Calculated properties

formula, space group, method, remark, result, lab value
YSi2, C2/m, DFT (r2SCAN), -, highest phonon frequency ω_max 446 cm⁻¹; phonon band center 239 cm⁻¹; Debye temperature ΘD based on the mean phonon frequency ⟨ω⟩ 459 K; largest phonon DOS gap 40 cm⁻¹; zero-point vibrational energy 44.5 meV atom⁻¹; cv at 298 K 0.455 J/(g K), -
PtScTaO6, P42nm, DFT (r2SCAN), -, highest phonon frequency ω_max 830 cm⁻¹; phonon band center 385 cm⁻¹; Debye temperature ΘD based on the mean phonon frequency ⟨ω⟩ 739 K; largest phonon DOS gap 26 cm⁻¹; zero-point vibrational energy 71.7 meV atom⁻¹; cv at 298 K 0.320 J/(g K), -
Y2Te2Se, Ibam, r²SCAN+rVV10, "has imaginary modes; may be too low, without LO-TO splitting", highest phonon frequency ω_max 236 cm⁻¹, -
Sr3Ir4Ga4, I-43m, DFT (r2SCAN), -, highest phonon frequency ω_max 268 cm⁻¹; phonon band center 133 cm⁻¹; Debye temperature ΘD based on the mean phonon frequency ⟨ω⟩ 255 K; largest phonon DOS gap 64 cm⁻¹; zero-point vibrational energy 24.7 meV atom⁻¹; cv at 298 K 0.201 J/(g K), -
diaspore (AlO(OH)), -, DFT (r2SCAN), -, highest phonon frequency ω_max 3281 cm⁻¹; highest zone-centre LO frequency 3281 cm⁻¹; phonon band center 797 cm⁻¹; Debye temperature ΘD based on the mean phonon frequency ⟨ω⟩ 1529 K; largest phonon DOS gap 1858 cm⁻¹; zero-point vibrational energy 148.2 meV atom⁻¹, -
YIrO4, P21/c, DFT (r2SCAN), "has imaginary modes; may be too low, without LO-TO splitting", highest phonon frequency ω_max 723 cm⁻¹, -
ZnTaNbO6, P2_12_12, DFT (r2SCAN), -, highest phonon frequency ω_max 891 cm⁻¹; highest zone-centre LO frequency 891 cm⁻¹; phonon band center 370 cm⁻¹; Debye temperature ΘD based on the mean phonon frequency ⟨ω⟩ 710 K; largest phonon DOS gap 0 cm⁻¹; zero-point vibrational energy 68.9 meV atom⁻¹, -
1T-TiS2, -, r²SCAN+rVV10, "may be too low, without LO-TO splitting", highest phonon frequency ω_max 404 cm⁻¹, -
BaZnS2, Pnma, r²SCAN+rVV10, -, highest phonon frequency ω_max 388 cm⁻¹; highest zone-centre LO frequency 388 cm⁻¹; phonon band center 165 cm⁻¹; Debye temperature ΘD based on the mean phonon frequency ⟨ω⟩ 317 K; largest phonon DOS gap 0 cm⁻¹; zero-point vibrational energy 30.7 meV atom⁻¹, -
NiUO4, Imma, r²SCAN+U, -, highest phonon frequency ω_max 767 cm⁻¹; highest zone-centre LO frequency 758 cm⁻¹; phonon band center 322 cm⁻¹; Debye temperature ΘD based on the mean phonon frequency ⟨ω⟩ 619 K; largest phonon DOS gap 0 cm⁻¹; zero-point vibrational energy 60.0 meV atom⁻¹, -
K2Te2O5, P2_1/c, DFT (r2SCAN), -, highest phonon frequency ω_max 787 cm⁻¹; highest zone-centre LO frequency 787 cm⁻¹; phonon band center 282 cm⁻¹; Debye temperature ΘD based on the mean phonon frequency ⟨ω⟩ 540 K; largest phonon DOS gap 124 cm⁻¹; zero-point vibrational energy 52.4 meV atom⁻¹, -
3C-AlN, -, DFT (r2SCAN), -, highest phonon frequency ω_max 911 cm⁻¹; highest zone-centre LO frequency 911 cm⁻¹; phonon band center 532 cm⁻¹; Debye temperature ΘD based on the mean phonon frequency ⟨ω⟩ 1021 K; largest phonon DOS gap 53 cm⁻¹; zero-point vibrational energy 99.0 meV atom⁻¹, "zone-centre LO phonon 902 cm⁻¹ (zincblende); AlN (wurtzite, P63mc): Debye temperature 962 K (for T < 300 K)"